Simulation summary

formula	case	method	remark	C 1s core-level shift relative to C bonded to 3 H and one Si in gas-phase SiMe3(NMe2) [eV]
dehydrated amorphous SiO₂ with strained, exposed Si sites and 1.4 free OH/nm²	C atom (in C3H9Si; bonded to 3 H and Si; one of 3 alike) of the adsorbed product of the step O-H* + SiMe3(NMe2) → O-SiMe3* + HNMe2, 0.69 nm⁻² coverage	HSE06 ΔSCF on r2SCAN+rVV10 geometries	not checked against measurements; one small patch, and a learned potential made the glass; the surface is metastable, as it has a lower form; the product may have lower forms	-0.08